Formula	Symmetry	System	Functional	Remark	Result
Eu2Ge5N8	Pmn21	-	PBE+U	-	ΔHf -0.53 eV atom⁻¹
Sn3GeSSe2Te	-	sheet	HSE06	-	calculated band-gap energy 1.40 eV
ordered Sn0.5Si0.5O2	F-43m	-	PBEsol	-	calculated direct band gap 2.953 eV
YbMnO2	R-3m	-	PBE	not the ground state; 4f moments left out	maximum spin magnetic moment on a single atom 4.437 Bohr magnetons
Mn2NiAuPb2	R3m	-	PBE	-	crystallographic density Dx 10.36 g/cc; mean NN distance 2.620 Å; a-axis lattice constant 4.418 Å; cell length c 22.19 Å; mean distance between the Pb site and its first-shell neighbors 2.873 Å
Na2CuNbO4	P-6m2	-	PBE	-	cell volume per atom 13.8 Å3/atom
Ti2NbVO8	C2/m	at 1.5 GPa	PBE	-	near-Fermi-level density of states (DOS, window half-width ≈ 0.4 eV) 0.360 states/eV per atom; spin polarization P close to the Fermi level 74.81 %; maximum spin magnetic moment on a single atom 1.544 Bohr magnetons
Mg3Sn5O8	P4mm	-	PBE+D3(BJ)	-	effective mass of electrons 0.55 m_e